DFT results

## wurtzite ZnO (P63mc, no. 186), magnesium incorporated on the zinc sublattice complexed with silver incorporated on the zinc sublattice, charge 0, spin 1/2, about C1 symmetry, nucleus: Ag with 4 O at 2.08 to 2.29 Å, part of the defect and with the most spin
PBEsol on HSE06 geometries results
remark: transition-metal guests' couplings missed their lab check; the orbital term is left out, and may be large
isotropic ¹⁰⁷Ag hyperfine coupling a: 6.07 MHz
axial ¹⁰⁷Ag hyperfine coupling b (A∥ = a + 2b): -18.2 MHz